{"formula": "ZrO₂ in the tetragonal P42/nmc phase", "case": "clamped to the polar phase's (111) plane at +2% biaxial strain, in its own lowest orientation", "xc": "GGA-PBEsol", "remark": "the same calculation in r2SCAN+rVV10 missed its lab check", "relative energy (polar Pca2_1 film = 0) [meV per formula unit]": 19.9}
{"formula": "one Mo atom on free-standing pristine monolayer 1H-MoTe2", "case": "at its deepest site", "xc": "r2SCAN+rVV10", "out-of-plane distance from the centre plane of the sheet [Å]": 0.00, "net Bader charge of Mo [e]": 0.59, "Hirshfeld moment on Mo [Bohr magnetons]": 0.00, "total magnetic moment [Bohr magnetons]": 0, "d_min(Mo-Mo) [Å]": 2.60, "minimum Mo–Te separation [Å]": 2.70}
{"formula": "amorphous Si₃N₄ with 4.3 NH₂ and 4.3 NH per 100 Å² of surface", "case": "diethyl disulfide adsorbed, 1.16 nm² cell", "xc": "optB88-vdW//r2SCAN+rVV10", "remark": "not checked against measurements; one patch of a glass that a learned potential made; the slab has a lower form", "E_ads of the molecule (negative = bound) [eV]": -0.87}
{"formula": "Ge(GeH₃)₂(OH)-H + CH3CO3H reaction (Ge–H oxidation in water, Ge cluster model)", "case": "3 further explicit waters, etchant at 1 mol/L, one-step oxidation", "xc": "ωB97M-V/SMD//B3LYP-D4", "remark": "this method missed its lab check; B3LYP-D4 and ωB97M-V disagree, so the saddle may be misplaced; probably too high, as this functional overestimates saddles with a long O-O bond; ωB97M-V's barriers for Ge and SiGe are far above those from measured etch rates", "Gibbs free energy barrier at 25 °C (largest rise from the reactants or any preceding minimum) [kJ mol⁻¹]": 114.5, "log10 of the reaction rate per bond in 1/s from the Eyring equation at 25 °C with 1 M etchant": -7.3, "common logarithm of the per-bond second-order rate constant k2 in L mol⁻¹ s⁻¹ (Eyring theory, 25 °C, infinite dilution)": -7.3}
{"formula": "Al(CH₃)ClI* → Al(CH₃)I* + Cl* step on the Al-terminated γ-TiAl(110) slab", "xc": "RPBE//rev-vdW-DF2", "reaction barrier measured from the adsorbed reactant [eV]": 0.20, "transition-state energy relative to the gas-phase reactant [eV]": -0.78}
{"formula": "gaseous Pd(allyl)", "case": "name: (allyl)palladium", "xc": "PBE0-D3(BJ)//ωB97X-D3(BJ)", "remark": "not checked against measurements", "vertical ionization energy [eV]": 6.51, "IE_ad [eV]": 6.36, "EA_ad (rearranged anion structure) [eV]": 0.91, "vertical electron detachment energy of the rearranged anion [eV]": 1.14}
{"formula": "gaseous Ti(MeCp)Cl3", "case": "name: trichloro(methylcyclopentadienyl)titanium", "xc": "ωB97M-V//ωB97X-D3(BJ)", "C 2p character of the orbital vacated on vertical ionization [%]": 64, "Cl 3p character of the orbital vacated on vertical ionization [%]": 21, "Ti 3d character of the orbital vacated on vertical ionization [%]": 10, "√⟨r²⟩ of the orbital emptied upon vertical ionization [Å]": 2.2}
{"formula": "gaseous FeH2(CO)4", "case": "name: tetracarbonyldihydridoiron", "xc": "binary-encounter-Bethe (BEB) theory on Hartree-Fock orbitals with an ωB97M-V threshold", "remark": "not checked against measurements; Hartree-Fock's electronic state may differ from DFT's", "kiz (Maxwellian, Te = 2 eV) [m³/s]": 2.2e-16, "kiz (Maxwellian, Te = 3 eV) [m³/s]": 1.7e-15, "kiz (Maxwellian, Te = 5 eV) [m³/s]": 1.2e-14, "kiz (Maxwellian, Te = 10 eV) [m³/s]": 7e-14}
{"formula": "reaction Hf(cyclo[CCHCHCHCH])* → Hf* + cyclo[CCHCHCHCH]* on Si-terminated HfSi(210) (axes b < c < a)", "xc": "optB88-vdW//rev-vdW-DF2", "remark": "this method puts whole depositions too far uphill", "reaction energy at infinite separation of the adsorbed species [eV]": 1.14}
{"formula": "clean (110) surface of In₀.₅Ga₀.₅P", "case": "reaction PH3(g) → PH2* + H* (dissociative adsorption; PH2 goes to the Ga atom and H to the P atom) at two bonded surface atoms (bare Ga and bare P), 1.36 nm² cell", "xc": "r2SCAN+rVV10", "remark": "one random arrangement of the alloy", "qB(reacting Ga, TS) [e]": 0.87, "qB(reacting H, TS) [e]": 0.04}
{"formula": "bare hexagonal La2O3(0001)", "case": "N atom (in C6H18HfN3; bonded to 2 C and Hf; one of 2 alike) of the adsorbed product of the step Hf(NMe2)4 → Hf(NMe2)3* + NMe2*, coverage 0.83 per nm²", "xc": "PBEsol ΔSCF on r2SCAN+rVV10 geometries", "remark": "not checked against measurements; the product may have lower forms; a little less sure, as it converged slowly", "N 1s CLS vs. the N site with one Hf and 2 C as bonded neighbours in gas-phase TDMAHf [eV]": -1.46}
{"formula": "hydroxylated m-HfO₂(-111) with 2.3 terminal and 2.3 bridging OH groups per nm²", "case": "band of the rock of CH3 bonded to Si (mixed with the bend of OH bonded to two Hf; antisymmetric Si-C stretch of CH3 bonded to Si; the 2nd highest in wavenumber of 3 such; 2 modes per cell) at the reacting site after the step O-H* + SiMe3Cl → O-SiMe3* + HCl, 1.3 nm² cell", "xc": "GGA-PBEsol", "remark": "not checked against measurements; the product may have lower forms", "IR intensity per cell from the dynamic dipole normal to the surface [km/mol]": 3.3}
{"formula": "gas-phase ligand-exchange reaction BCl₃ + AlH₃ → BHCl₂ + AlH₂Cl", "xc": "r2SCAN-D4//ωB97X-D3(BJ)", "remark": "not checked against measurements", "ΔHTS (298 K, singlet, step 2 of 2, vs. separated reactants) [kJ mol⁻¹]": -105.3}
{"formula": "methylated amorphous SiO2 (a model of SiOCH), with 2.8 Si-CH3 and 1.4 OH per nm²", "case": "tricarbonyl(trimethylenemethane)ruthenium adsorbed on a full inhibitor layer of (dimethylamino)dimethyl(octyl)silane (bound by SiMe2(nOct)(NMe2) + H* → SiC10H23* + C2H7N; 0.7 per nm²), 1.45 nm² cell", "xc": "transition-state theory on optB88-vdW//r2SCAN+rVV10", "remark": "not checked against measurements; one patch of a glass that a learned potential made; the slab may have a lower form; with estimated vibrations", "log10[k_des,mol (s⁻¹)] at 150 °C": 10.2, "log10[k_des,mol (s⁻¹)] at 250 °C": 11.6, "log10[k_des,mol (s⁻¹)] at 350 °C": 12.6}
{"formula": "amorphous 2:1:3 indium-gallium-zinc oxide", "case": "O atom (neighbours Zn at 1.90 Å (which has 4 O), Zn at 1.99 Å (5 O), In at 2.18 Å (5 O), Ga at 2.19 Å (5 O)), defect-free, quenched sample 2", "xc": "HSE06 ΔSCF on r2SCAN geometries", "remark": "not checked against measurements; a learned potential made the glass", "O 1s core-level shift (CLS) from the mean O binding energy in the pristine film [eV]": -0.58}
{"formula": "a-Ga-Zn-O (cation ratio Ga:Zn = 1:1)", "case": "O atom (bonded to 2 Ga and 1 Zn; 2.65 Å from the defect) at an O vacancy (charge +2; the missing O was bonded to 1 Ga and 2 Zn; nearest metals Ga at 1.8 Å, Zn at 2.1 Å, Zn at 2.2 Å, Ga at 3.2 Å and Zn at 3.5 Å)", "xc": "HSE06 on r2SCAN geometries", "remark": "such values missed their lab check; a learned potential made the glass", "¹⁷O C_Q [MHz]": 5.19}
{"formula": "CFC(O)O/Cu(111) adsorption system", "xc": "RPBE//rev-vdW-DF2", "remark": "the same calculation in rev-vdW-DF2 missed its lab check", "E_form using H₂O, CH₄, HF and H₂ gases as references [eV]": 6.46}
{"formula": "Ru(0001) surface with a 1/4 ML p(2×2) oxygen adlayer in hcp hollow sites", "case": "B atom (bonded to 3 H, and to 3 Ru of the surface) of intact adsorbed BH3, coverage 0.99 per nm²", "xc": "r2SCAN ΔSCF on r2SCAN+rVV10 geometries", "remark": "its lab check passed, but had no case like this; at best metastable, as a reacted form is lower", "B 1s XPS peak position on a Fermi-referenced binding-energy scale calibrated with one measured line [eV]": 188.30}
{"formula": "8-formula-unit CaTiO₃ perovskite supercell with 3 La substituted for Ca and 3 Al for Ti", "case": "one quasi-random cell, stress-free, space group P1, pseudocubic axes a ≤ b ≤ c", "xc": "GGA-PBEsol", "remark": "not checked against measurements; the perovskite cell's tilts and polarity may come from its cation order; the cell is polar, so this may be a frozen ferroelectric's response; includes local shifts around the defects", "P_ion (formal charges) [μC cm⁻²]": 5.5}
{"formula": "gas-phase dissociative ionization e⁻ + La(SMe)3 → La(SMe)2⁺ + SMe + 2 e⁻", "xc": "ωB97M-V//ωB97X-D3(BJ)", "remark": "not checked against measurements", "0 K thermochemical limit for the reaction [eV]": 9.07}
{"formula": "HexSH adsorbed on bare Mo(110)", "case": "coverage 0.89 per nm², intact", "xc": "r2SCAN+rVV10", "remark": "this method missed its lab check; at best metastable, as a reacted form is lower in r2SCAN+rVV10", "ΔE_ads (negative means binding) [eV]": -2.25}
{"formula": "InP", "sg": "F-43m", "case": "in shear on (111) along [11-2], other stresses relaxed", "xc": "r²SCAN", "elastic strain energy per atom at a shear strain of 42% [meV per atom]": 231.3, "elastic strain energy per atom at a shear strain of 45.5% [meV per atom]": 257.9}
{"formula": "clean Ag(100) surface after uptake of 9.0 Cl atoms/nm²", "case": "removal of one surface atom as Ag(g), 1.33 nm² cell", "xc": "RPBE//r2SCAN+rVV10", "remark": "not checked against measurements; a rebuilt layer, which a real surface needn't reach; an upper bound", "energy of removal at the most favourable site found, using surface ligands where any are needed [eV]": 1.96}
{"formula": "HfF₄ surface with (100) orientation", "case": "reaction Hf(acac)2* + F* + Sn(acac)2(g) → Hf(acac)3* + SnF(acac)(g) at a top Hf atom (originally bonded to 6 F), 1.52 nm² cell", "xc": "RPBE//r2SCAN+rVV10", "remark": "not checked against measurements; a state may be metastable", "ΔE_rxn for the ligand-uptake step [eV]": 1.86}
{"formula": "an N vacancy near the interface of Si4O5N2 on Si(001)", "case": "0.1 Å into the amorphous Si4O5N2 from interface 2, at a site bonded to 3 Si", "xc": "r²SCAN", "remark": "one site in one model; shallow levels aren't counted; the defect moves or rebonds away from this site; includes a wider rearrangement of the stack", "stable defect charge at EF − EV = 0, with EV that of Si [e]": 1, "equilibrium charge state at EF = EC in Si [e]": -1}
{"formula": "the gas-phase dissociative electron attachment e⁻ + ReO(NH2) → Re(NH2)⁻ + O", "xc": "CCSD(T)//ωB97X-D3(BJ)", "remark": "not checked against measurements; some of this molecule's thresholds have a large triples correction; a structure keeps a stray imaginary mode", "0 K thermochemical limit for the reaction [eV]": 5.92}
{"formula": "Al(acac)I* → AlI* + acac* on the Al/Ni-terminated NiAl(110) surface", "case": "acac: acetylacetonate", "xc": "harmonic transition-state theory on r2SCAN+rVV10//rev-vdW-DF2", "remark": "the same calculation in rev-vdW-DF2 missed its lab check on barriers", "log₁₀ of the forward rate constant kf (s⁻¹) at 200 °C": -0.5, "log₁₀ of the forward rate constant kf (s⁻¹) at 300 °C": 1.7, "log₁₀ of the forward rate constant kf (s⁻¹) at 400 °C": 3.3, "log10 of the reverse reaction rate per site in s⁻¹ at unit coverages and 300 °C": 10.9}
{"formula": "the gas-phase dissociation PtO(OH)2 → PtO(OH) + OH", "xc": "ωB97M-V//ωB97X-D3(BJ)", "remark": "not checked against measurements", "BDE(0 K) [eV]": 2.19}
{"formula": "gas-phase dissociative ionization e⁻ + GaMe2(iBu) → GaMe2 + iBu⁺ (rearranged) + 2 e⁻", "xc": "B2GP-PLYP-D3(BJ)//ωB97X-D3(BJ)", "remark": "not checked against measurements", "0 K thermochemical limit for the reaction [eV]": 9.55}
{"formula": "amorphous SiC:H with a hydrogen content of 42 at.% (simulation cell Si₄₀C₄₄H₆₀)", "case": "reaction Si-Si + HCl → Si-Cl + H-Si of one molecule with one Si-Si bond, at one 2.49 Å bond picked for a low product, with the attacked Si bonded to 1 H, 2 C and 1 Si, and the leaving Si to 3 C and 1 Si at angles of 98°, 107° and 135° to the bond", "xc": "r2SCAN+rVV10", "remark": "the glass is a bond-switching model; the highest of 3 saddles", "zero-point energy correction to the transition-state energy relative to the free gas and the empty glass [eV]": -0.03}
{"formula": "aqueous cleavage of the Si-O bond of Si(OPO(OH)2)(OSiH3)2-OSiH3 (a cluster model of SiO2) by OH⁻", "case": "3 further explicit waters, etchant at 1 mol/L, associative path", "xc": "ωB97M-V/C-PCM//B3LYP-D4", "remark": "this method missed its lab check; the change with temperature is unreliable", "log10 of the reaction rate per bond in 1/s from the Eyring equation at 80 °C with 1 M etchant": 6.7}
{"formula": "amorphous form of InGaZnO₄", "case": "In atom (bonded to 6 O; 3.12 Å from the defect) at interstitial H (charge -1; as a hydroxyl; nearest metals Zn at 2.2 Å, Zn at 2.4 Å, In at 2.8 Å, Ga at 2.9 Å and Zn at 3.1 Å)", "xc": "r²SCAN", "remark": "such values missed their lab check, which had only other elements; a learned potential made the glass; metals trap two of the electrons, and in HSE06 such forms are almost never as stable as charge +1; includes a lasting rearrangement of the glass", "nuclear quadrupole interaction constant C_Q(¹¹⁵In) [MHz]": 211, "asymmetry parameter η of the electric field gradient tensor": 0.65}